First-principles data

With HSE06+D3, we obtain for C20H16Br2 [P-1] an electron effective mass m* of 1.58 m0.
Calculations on C8H9NSe [P-1] with HSEsol yield a calculated band gap of 2.83 eV.